Computed values

SiO2(101) (α-cristobalite, 4.9 single silanols/nm²), reaction O-SiH2(NEt2)* + H2O → O-SiH(NEt2)(OH)* + H2 (co-reactant's ligand exchange; following O-H* + SiH2(NEt2)2 → O-SiH2(NEt2)* + HNEt2; the grafted Si is bonded to one O of the surface), in-plane supercell area of 1.63 nm²
functional: transition-state theory on r2SCAN+rVV10
remark: this method missed its lab check on barriers; a higher saddle may lie on the way
log10 of the rate of crossing the barrier in s⁻¹ (from the gas at 1 Torr, per free site, 100 °C): -7.8
log10 of the rate of crossing the barrier in s⁻¹ (from the gas at 1 Torr, per free site, 200 °C): -6.0
log10 of the rate of crossing the barrier in s⁻¹ (from the gas at 1 Torr, per free site, 300 °C): -4.8
log10 of the rate of crossing the barrier in s⁻¹ (from the gas at 1 Torr, per free site, 400 °C): -4.0
log10 of the rate constant of crossing the barrier in s⁻¹ (from the adsorbed state, 100 °C): -6.2
log10 of the rate constant of crossing the barrier in s⁻¹ (from the adsorbed state, 200 °C): -2.4

4H-SiC(0001), with one H on each top Si atom, etch step (*C)Si(OH)3 + H2O(g) → *CH + Si(OH)4(g) (H2O breaking the last Si-C back bond; once the site has reacted with 2 H2O), 0.98 nm² cell
functional: transition-state theory on RPBE//r2SCAN+rVV10
remark: r2SCAN+rVV10 missed its lab check on barriers; on the hexagonally stacked one of this polytype's two terraces
log10 of the rate of crossing the barrier in s⁻¹ (from the gas at 1 Torr, per free site, 25 °C): -21.9
log10 of the rate of crossing the barrier in s⁻¹ (from the gas at 1 Torr, per free site, 250 °C): -11.6
log10 of the rate of crossing the barrier in s⁻¹ (from the gas at 1 Torr, per free site, 600 °C): -6.0
log10 of the rate constant of crossing the barrier in s⁻¹ (from the adsorbed state, 25 °C): -13.8

Si(100)(2×1) with two Br atoms per dimer (one on each Si), etch step (*Si)2(*SiBr)SiBr + Cl2(g) → (*Si)2SiBrCl + *SiBrCl (Cl2 breaking the Si-Si dimer bond), simulation cell of 1.18 nm²
functional: transition-state theory on r2SCAN+rVV10
remark: this method missed its lab check on barriers; a lower path may exist
log10 of the rate of crossing the barrier in s⁻¹ (from the gas at 1 Torr, per free site, 25 °C): -10.9
log10 of the rate of crossing the barrier in s⁻¹ (from the gas at 1 Torr, per free site, 250 °C): -5.1
log10 of the rate of crossing the barrier in s⁻¹ (from the gas at 1 Torr, per free site, 600 °C): -1.9
log10 of the rate constant of crossing the barrier in s⁻¹ (from the adsorbed state, 25 °C): -4.3
log10 of the rate constant of crossing the barrier in s⁻¹ (from the adsorbed state, 250 °C): 2.6

α-Al2O3(0001) bearing 15.3 bridging OH per nm² (hydroxylated), reaction O-Al(iBu)2* + H2O → O-Al(iBu)(OH)* + isobutane (co-reactant's ligand exchange; following O-H* + Al(iBu)3 → O-Al(iBu)2* + isobutane; the grafted Al is bonded to one O and one OH of the surface), in-plane supercell area of 1.37 nm²
functional: transition-state theory on rev-vdW-DF2//r2SCAN+rVV10
remark: r2SCAN+rVV10 missed its lab check on barriers
log10 of the rate of crossing the barrier in s⁻¹ (from the gas at 1 Torr, per free site, 100 °C): 0.1
log10 of the rate of crossing the barrier in s⁻¹ (from the gas at 1 Torr, per free site, 200 °C): 0.5
log10 of the rate of crossing the barrier in s⁻¹ (from the gas at 1 Torr, per free site, 300 °C): 0.8
log10 of the rate of crossing the barrier in s⁻¹ (from the gas at 1 Torr, per free site, 400 °C): 1.0
log10 of the rate constant of crossing the barrier in s⁻¹ (from the adsorbed state, 100 °C): 2.2
log10 of the rate constant of crossing the barrier in s⁻¹ (from the adsorbed state, 200 °C): 4.3

(0001) surface of β-Si3N4 terminated by OH (6.0 nm⁻²) and NH (6.0 nm⁻²), etch step (*N)2(*NH)SiF + HF(g) → (*N)(*NH)SiF2 + *NH (HF breaking the Si-N back bond (to *N), with a neighbouring group of the surface as the proton's relay), simulation cell of 1.50 nm²
functional: transition-state theory on HSE06-D3(BJ)//r2SCAN+rVV10
remark: r2SCAN+rVV10 missed its lab check on barriers; a higher saddle may lie on the way; a lower path may exist; the surface is metastable, as it has a lower form
log10 of the rate of crossing the barrier in s⁻¹ (from the gas at 1 Torr, per free site, 25 °C): -27.8
log10 of the rate of crossing the barrier in s⁻¹ (from the gas at 1 Torr, per free site, 250 °C): -14.7
log10 of the rate of crossing the barrier in s⁻¹ (from the gas at 1 Torr, per free site, 600 °C): -7.7
log10 of the rate constant of crossing the barrier in s⁻¹ (from the adsorbed state, 25 °C): -26.6
log10 of the rate constant of crossing the barrier in s⁻¹ (from the adsorbed state, 250 °C): -9.7
log10 of the rate constant of crossing the barrier in s⁻¹ (from the adsorbed state, 600 °C): -0.8

Ge(100)(2×1) with two H atoms per dimer (one on each Ge), etch step (*Ge)2(*GeH)GeBr + HBr(g) → (*Ge)2GeBr2 + *GeH2 (HBr breaking the Ge-Ge dimer bond), simulation cell of 1.28 nm²
functional: transition-state theory on rev-vdW-DF2//r2SCAN+rVV10
remark: r2SCAN+rVV10 missed its lab check on barriers
log10 of the rate of crossing the barrier in s⁻¹ (from the gas at 1 Torr, per free site, 25 °C): -11.6
log10 of the rate of crossing the barrier in s⁻¹ (from the gas at 1 Torr, per free site, 250 °C): -5.3
log10 of the rate of crossing the barrier in s⁻¹ (from the gas at 1 Torr, per free site, 600 °C): -1.8
log10 of the rate constant of crossing the barrier in s⁻¹ (from the adsorbed state, 25 °C): -6.0
log10 of the rate constant of crossing the barrier in s⁻¹ (from the adsorbed state, 250 °C): 2.0
log10 of the rate constant of crossing the barrier in s⁻¹ (from the adsorbed state, 600 °C): 6.3

otherwise adsorbate-free β2(2×4) GaAs(001), reaction AsH3(g) + CH3* → AsH2* + CH4(g) (exchange with a surface group; the molecule's H atom bonds to the surface group's C atom, and the rest of the molecule stays on the surface) at a surface Ga atom at the trench's edge, H bonded to a neighbouring As, A = 2.55 nm² per cell
functional: transition-state theory on r2SCAN+rVV10
remark: not checked against measurements
log10 of the rate of crossing the barrier in s⁻¹ (from the gas at 1 Torr, per free site, 400 °C): -2.4
log10 of the rate of crossing the barrier in s⁻¹ (from the gas at 1 Torr, per free site, 550 °C): -1.6
log10 of the rate of crossing the barrier in s⁻¹ (from the gas at 1 Torr, per free site, 700 °C): -1.0
log10 of the rate constant of crossing the barrier in s⁻¹ (from the adsorbed state, 400 °C): 3.6
log10 of the rate constant of crossing the barrier in s⁻¹ (from the adsorbed state, 550 °C): 5.1
log10 of the rate constant of crossing the barrier in s⁻¹ (from the adsorbed state, 700 °C): 6.2

hydroxylated bixbyite In2O3(111), with 3.4 bridging OH per nm², reaction OH* + N2H4 → NHNH2* + H2O (surface group's replacement), 1.78 nm² cell
functional: transition-state theory on RPBE//r2SCAN+rVV10
remark: not checked against measurements; the barrier may be largely the molecule's release from another site
log10 of the rate of crossing the barrier in s⁻¹ (from the gas at 1 Torr, per free site, 300 °C): -0.9
log10 of the rate of crossing the barrier in s⁻¹ (from the gas at 1 Torr, per free site, 400 °C): -0.5
log10 of the rate constant of crossing the barrier in s⁻¹ (from the adsorbed state, 100 °C): 4.0
log10 of the rate constant of crossing the barrier in s⁻¹ (from the adsorbed state, 200 °C): 6.0
log10 of the rate constant of crossing the barrier in s⁻¹ (from the adsorbed state, 300 °C): 7.3
log10 of the rate constant of crossing the barrier in s⁻¹ (from the adsorbed state, 400 °C): 8.3

chlorine-passivated Si0.5Ge0.5(100)-2×1 surface with a single Cl bonded to every dimer atom, etch step (*Ge)(*Si)SiCl2 + HCl(g) → (*Ge)SiCl3 + *SiH (HCl breaking the Si-Si back bond; once the site has reacted with 1 HCl), simulation cell of 1.22 nm²
functional: transition-state theory on rev-vdW-DF2//r2SCAN+rVV10
remark: r2SCAN+rVV10 missed its lab check on barriers; includes the strain of a crowded layer; one random arrangement of the alloy; other bonds change too
log10 of the rate of crossing the barrier in s⁻¹ (from the gas at 1 Torr, per free site, 25 °C): -18.9
log10 of the rate of crossing the barrier in s⁻¹ (from the gas at 1 Torr, per free site, 250 °C): -9.7
log10 of the rate of crossing the barrier in s⁻¹ (from the gas at 1 Torr, per free site, 600 °C): -4.7
log10 of the rate constant of crossing the barrier in s⁻¹ (from the adsorbed state, 25 °C): -12.8
log10 of the rate constant of crossing the barrier in s⁻¹ (from the adsorbed state, 250 °C): -2.7

clean InAs(001)-β2(2×4), reaction Zn(CH3)2(g) → ZnCH3* + CH3* (dissociative adsorption; ZnCH3 goes to the As atom and CH3 to the In atom) at a threefold atom at the trench's edge and the dimer atom that it bears (bare In and bare As), 2.96 nm² cell
functional: transition-state theory on r2SCAN+rVV10
remark: this method missed its lab check on barriers
log10 of the rate of crossing the barrier in s⁻¹ (from the gas at 1 Torr, per free site, 400 °C): 4.5
log10 of the rate of crossing the barrier in s⁻¹ (from the gas at 1 Torr, per free site, 550 °C): 4.0
log10 of the rate of crossing the barrier in s⁻¹ (from the gas at 1 Torr, per free site, 700 °C): 3.8
log10 of the rate constant of crossing the barrier in s⁻¹ (from the adsorbed state, 400 °C): 9.5
log10 of the rate constant of crossing the barrier in s⁻¹ (from the adsorbed state, 550 °C): 10.1
log10 of the rate constant of crossing the barrier in s⁻¹ (from the adsorbed state, 700 °C): 10.5